DFT results

reaction Si(CH3)3(NHSiH3) + H3PO4 → Si(CH3)3(OP(O)(OH)2) + SiH3(NH2) in aqueous solution, undissociated molecules at 1 mol/L in pure water, no explicit solvent by PBE0-D3(BJ)/SMD//B3LYP-D4 (remark: checked against only a few measurements) → Gibbs energy of reaction at 25 °C -46.3 kJ/mol
clean (110) surface of tungsten in comparison with amorphous SiO2 bearing 4.1 OH per square nanometer, initial uptake of MoCl5 after the inhibitor dichlorodimethylsilane (100 Pa; a layer with a one-molecule gap in each cell wherever it stays), precursor at 10 Pa by transition-state theory on rev-vdW-DF2//r2SCAN+rVV10 (no better than guessing on published processes) (remark: this method missed its lab check on sticking probabilities; first steps on ideal surfaces, not a film's selectivity; one patch of a glass that a learned potential made; the slab has a lower form; this approach missed its lab check on selectivity; uptake on SiO2 may be too low; uptake on W(110) may be too high) → log10 of the uptake rate on W(110) over that on SiO2 (250 °C) 2.0, log10 of the uptake rate on W(110) over that on SiO2 (400 °C) 2.5, log10 of the uptake rate on W(110) over that on SiO2 (550 °C) 2.8
amorphous ternary oxide containing indium and gallium in a mole ratio of 1 to 2, In atom (neighbours O at 2.02, 2.08, 2.15, 2.16 and 2.24 Å; nearest metal Ga at 3.35 Å; 3.83 Å from the defect) at an O vacancy (charge +1; the missing O was bonded to 1 In and 2 Ga; nearest metals Ga at 1.5 Å, Ga at 2.1 Å, In at 2.2 Å, Ga at 3.4 Å and Ga at 3.4 Å) by LAK on r2SCAN geometries (remark: a learned potential made the glass; this form is never the stable one in HSE06) → net s spin on the atom (in its PAW sphere) -0.001 electrons, net p spin on the atom (in its PAW sphere) -0.001 electrons, net d spin on the atom (in its PAW sphere) 0.000 electrons
amorphous ternary oxide containing indium and gallium in a mole ratio of 3 to 1, O atom (neighbours In at 2.09 Å (which has 5 O), In at 2.15 Å (6 O), Ga at 2.16 Å (5 O), In at 2.38 Å (6 O)), defect-free, quenched sample 4, 1 eV broadening, energy scale calibrated to ZnO's measured peak by r2SCAN with half a core hole (remark: such values missed their lab check; a learned potential made the glass) → onset of the O K-edge absorption (where the cross-section reaches 0.25 Mb) 531.31 eV, centroid of the O K-edge absorption (over 528 to 548 eV) 538.32 eV, peak energy of the O K-edge absorption (1st of 2 peaks) 533.2 eV, peak energy of the O K-edge absorption (2nd of 2 peaks) 538.5 eV
amorphous SiO2 surface with 4.1 OH groups per nm², band of the bend of CH bonded to two C and Hf (mixed with the C-C stretch of CH bonded to two C and Hf; the 2nd highest in wavenumber of 5 such; 2 modes per cell) at the reacting site before the step O-H* + O-Hf(C5H5)(NMe2)2* → (O)2Hf(C5H5)(NMe2)* + HNMe2 (earlier: HfCp(NMe2)3 binds at O-H and loses NMe2 as HNMe2), 1.5 nm² cell by GGA-PBEsol (remark: not checked against measurements; one small patch, and a learned potential made the glass) → infrared intensity (per cell, field normal to the surface) 0.9 km/mol
t-HfO2:Ca (P42/nmc) with 3.12% Ca on the cation sublattice and 1.56% charge-compensating V_O on the O sublattice, clamped to the polar phase's (111) plane at +3% biaxial strain, in its own lowest orientation, one quasi-random Hf31CaO63 cell by GGA-PBEsol (remark: the same calculation in r2SCAN+rVV10 missed its lab check; the tetragonal cell is distorted, and is tetragonal only on average) → energy relative to the polar Pca21 film 9.8 meV per formula unit
monoclinic HfO2(001) with a bridging hydroxyl coverage of 7.6 OH/nm², reaction O-H* + (O)2Hf(NMe2)2* → (O)3Hf(NMe2)* + HNMe2 (later ligand exchange; following O-H* + Hf(NMe2)4 → O-Hf(NMe2)3* + HNMe2 and then O-H* + O-Hf(NMe2)3* → (O)2Hf(NMe2)2* + HNMe2; the grafted Hf is bonded to three O of the surface), 1.06 nm² cell by rev-vdW-DF2//r2SCAN+rVV10 (remark: not checked against measurements; may be largely strain) → reaction energy (to the separated products) 0.54 eV, reaction energy (to the adsorbed products, before desorption) -0.53 eV, desorption energy of the gaseous product 1.07 eV
bare CoSi2(111) slab whose topmost trilayer is Si–Co–Si, surface Co atom (bonded to 7 Si, and to W of the adsorbate; 0.6 Å below the adsorbate-free surface's top heavy atom) beside reacted W(CO)6 (split into C5O5W (on Co and Si) and CO (on Co)), coverage 0.91 per nm² by r2SCAN+rVV10 (remark: other products may be lower) → shortest bond length Co-Si 2.21 Å, longest bond length Co-Si 2.34 Å, bond length Co-W (to the adsorbate) 2.95 Å
the reaction 2 Ni(CH2CHCH2)Cp(g) + SiHCl3(g) + 3/5 H2(g) → Ni2Si(s) + 16/5 CpH(g) + 3 HCl(g) by optB88-vdW//rev-vdW-DF2 (remark: this method missed its lab check, putting depositions too far uphill) → electronic reaction energy 0.42 eV, reaction free energy with each gas at 1 bar (200 °C) -1.42 eV, reaction free energy with each gas at 1 bar (300 °C) -1.78 eV, reaction free energy with each gas at 1 bar (400 °C) -2.12 eV
aqueous-phase Zn–O bond scission by HF in the Zn(OH)(H2O)2–OZn(OH)(H2O)2 cluster model of In-, Ga-, Zn- or Sn-based oxides (IGZO, ITO, etc.), 3 further explicit waters, etchant at 1 mol/L, a path on which the metal first binds the new group by ωB97M-V/C-PCM//B3LYP-D4 (remark: this method missed its lab check; includes the metal's uptake of water; the metal may hold too few waters; forms with a further bridge, which can be much lower, were left out) → Gibbs energy of the reactant complex relative to the separated reactants (25 °C) -28.0 kJ/mol, Gibbs energy of the first transition state relative to the separated reactants (Zn-F forms, 25 °C) -26.4 kJ/mol, Gibbs energy of the intermediate relative to the separated reactants (with the bond whole and a new group other than water on the metal, 25 °C) -40.4 kJ/mol, Gibbs energy of the second transition state relative to the separated reactants (Zn-O breaks, 25 °C) -13.3 kJ/mol, Gibbs energy of the product complex relative to the separated reactants (25 °C) -32.4 kJ/mol
Si dangling bond (three Si back bonds) near the interface of HfO2/SiO2/Si(001), 0.6 Å into the Si from interface 4, the lower (001) face of Si against SiO2, total charge 0, reaction: Si• + HF → Si-F + H by HSE (remark: one path at one site in one model; the released atom ends up bonded, not free; the reactants have a lower arrangement; not checked against measurements) → forward barrier 1.37 eV, reaction energy (final less initial state) 0.06 eV
SiBr4/hydroxylated m-ZrO2(-111), bridging OH density 4.5 nm⁻², coverage 0.75 per nm², intact by r2SCAN+rVV10 (remark: partly dissociated, with a bond stretched by over 18%; a bond of the surface opens) → net Bader charge on the adsorbate 0.15 e, vacuum level shift on adsorption 1.14 eV
bare TiN(100) slab, inhibitor layer of methanesulfonic acid (bound by MeSO3H → CH3SO3* + ½ H2), 1.78 nm² cell by r2SCAN+rVV10 (remark: this method missed its lab check on layers' densities and losses) → saturation coverage (until sites run out or further molecules gain over 2.0 eV less than the first) 5.6 molecules per nm²
molybdenum (110) surface with an ordered (2×1) oxygen adlayer in three-fold hollows at half-monolayer coverage, inhibitor layer of butanethiol (bound by BuSH → C4H9S* + ½ H2), 1.82 nm² cell, 0.6 molecules per nm² by r2SCAN+rVV10 → mean length of the S-Mo bonds to the surface 2.46 Å, mean Bader charge of a molecule's largest adsorbed fragment -0.36 e, change in the cell's dipole moment from the uninhibited surface (positive if its positive end points outward) 0.52 e Å
Cl substituting for Cu at the (211) twin boundary in θ-CuAl2, 1.36 solute atoms per nm² by r2SCAN + Landauer transport (remark: this method missed its lab check on pure metals' clean boundaries; may include another fault beside the boundary; may not be converged) → specific resistance added to the clean boundary's 0.216 fΩ m², specific resistance 1.13 fΩ m², mean electron reflection probability 51.8 %, Landauer conductance per area 0.4586 ×10¹⁵ S/m²
homogeneous gas reaction ZnCl2 + CH3 → ZnCl + CH3Cl (abstraction route) by ωB97M-V//ωB97X-D3(BJ) → Eckart tunneling factor at the highest transition state (100 °C) 1.2, Eckart tunneling factor at the highest transition state (200 °C) 1.1, Eckart tunneling factor at the highest transition state (300 °C) 1.1, Eckart tunneling factor at the highest transition state (400 °C) 1
gas-phase dissociative ionization e⁻ + AuMe(CNMe) → Au(CNMe) + CH3⁺ + 2 e⁻, CNMe: methyl isocyanide by B2GP-PLYP-D3(BJ)//ωB97X-D3(BJ) (remark: not checked against measurements) → thermochemical threshold energy at 0 K 13.27 eV
Rh (space group Fm-3m), Ge on Rh's site by RPBE + defect scattering theory → residual resistivity in the dilute limit 3.42 μΩ cm per at.%
short-circuited Pt(001)/PbTiO3(001)/Pt(001) capacitor with a tetragonal P4mm film, 17 cation planes thick, ending in PbO, fcc Pt strained to fit the film, abrupt single-domain model, planes counted from the interface that the polarization points away from by r2SCAN+rVV10 (remark: not checked against measurements) → density of states at the Fermi level in cation plane 13 4.4e-05 per eV per cation, density of states at the Fermi level in cation plane 14 0.00050 per eV per cation, density of states at the Fermi level in cation plane 15 0.0015 per eV per cation, density of states at the Fermi level in cation plane 16 0.0098 per eV per cation, density of states at the Fermi level in cation plane 17 0.066 per eV per cation
a-InGaZnO (In:Ga:Zn = 5:1:6), O atom (bonded to 2 In and 2 Zn; 3.60 Å from the defect) at an O vacancy (charge +2; the missing O was bonded to 2 In and 1 Ga; nearest metals In at 2.2 Å, Ga at 2.5 Å, Zn at 3.2 Å, Zn at 3.3 Å and In at 3.3 Å) by HSE06 on r2SCAN geometries (remark: such values missed their lab check; a learned potential made the glass; includes a lasting rearrangement of the glass) → quadrupole coupling C_Q of ¹⁷O 5.60 MHz
InGaZnO4 (space group P2/m), N on O's site next to Zn on Ga's site, Ga and Zn ordered in rows, charge +3, spin 1/2, on the O site with 1 Ga and 3 In at a mean 2.15 Å, about C1 symmetry, nucleus: In with 6 O at 2.12 to 2.32 Å, 3.07 Å from the atom with the most spin by DD-PBE0 on HSE06 geometries → quadrupole coupling eQVzz/h of ¹¹⁵In 185 MHz, net spin on the atom (in its Voronoi cell) 0.003 electrons
COH(ads) → OH(ads) + C(ads) on Pt(111) by rev-vdW-DF2 (remark: not checked against measurements) → reaction energy (each species adsorbed separately) 1.29 eV
breaking of the Ge-H bond by aqueous OH⁻ in germanium modeled as the cluster Ge(GeH3)2F-H, 3 further explicit waters, etchant at 1 mol/L, associative path by LC-ωPBE-D3(BJ)/SMD//B3LYP-D4 (remark: this method missed its lab check; the change with temperature is unreliable; rough, as its top isn't a saddle; ωB97M-V's barriers for Ge and SiGe are far above those from measured etch rates) → log10 of the Eyring rate per bond in s⁻¹ (80 °C, 1 mol/L of etchant) -4.0
cubic gallium monoarsenide, substitutional platinum impurity at the gallium site (Pt_Ga), charge -1, no free-carrier scattering, 1e20 defects/cm³ by HSE06 (partly with r2SCAN force constants) + T-matrix and Boltzmann transport (remark: the same calculation in r2SCAN missed its lab check on dopants that give free carriers; the defect's scattering is probably a little low; rough, as its electronic state depends on the k-points; the force constants are rough) → lattice thermal conductivity at 300 K (with only the defect's force-constant change) 24.0 W/(m K)